First-principles data

Formula; Space group; System; Method; Result
(11-20) trigonal CaSi2SrZn2 surface; P-3m1; thickness t = 6.3 Å; DFT-r2SCAN; E_vac − EF 3.83 eV
rhombohedral AuPt2Sn4; R-3m; -; r2SCAN+SOC; DOS within ~0.4 eV of EF 0.323 states/eV per atom